When a two-dimensional crystal of Mn2AsPS6 is calculated with SCAN, the largest single-site spin moment (m_max) is 4.026 μB.